DFT results

formula  symmetry  case  measured  method  remark  electron affinity [eV]
Sn2S3Se  Pmc21  sheet, 1 layer  -  rSCAN  doubtful  5.23
Ge3Si  P3m1, no. 156  (11-20) surface plane, H-passivated thin film, t = 7.9 Å  -  PBE  -  3.30
CsBiF6  R-3, no. 148  (11-20) surface plane, slab thickness = 8.0 Å  -  PBE  -  6.52
SiO2  C2221  (110) surface, 12.9 Å film  SiO2 (amorphous): electron affinity = 0.9 eV (300 K, approximate)  PBE+D3(BJ)  -  4.42
TiSiC2  P3m1  (11-20) surface, 8.1 Å film  -  PW91  -  3.37
Pb2SeTe  R-3m, no. 166  (11-20) surface plane, slab thickness = 8.9 Å  -  PBE  -  3.78
Te8Se  C2, no. 5  (100) surface plane, slab thickness = 14.8 Å  -  HSE06@PBE  -  3.99
InGaS2  R3m, no. 160  two-dimensional crystal, 1 layer thick  -  HSE06@PBE  doubtful  3.93
SrPbCl4  -  thin (11-20)-oriented layer, approximately 8 Å thick, {110} in cubic notation  -  PBE  -  2.78
TlBiSSe  C2/m, no. 12  (100) surface plane, slab thickness = 15.1 Å  -  PBE  -  3.50
Al4C2Si  -  (11-20) film, about 7 Å thick (on the ordered crystal's own axes)  -  PBEsol  -  3.86
InGaAlP3  P3m1, no. 156  (11-20) surface plane, slab thickness = 4.0 Å  -  RPBE+D3  -  3.56
Al2PAs  R3m, no. 160  (11-20) surface plane, slab thickness = 7.9 Å  -  LDA  -  4.58
Cs2PtCl3I3  R3m, no. 160  (11-20) surface plane, slab thickness = 4.0 Å  -  PBE  -  4.30
Bi2O2Se  I4/mmm, no. 139  (101) surface plane, slab thickness = 3.7 Å  -  PBE  -  3.43
rhombohedral Bi2Se3  R-3m, no. 166  two-dimensional crystal, 2-layer  -  LDA  -  5.47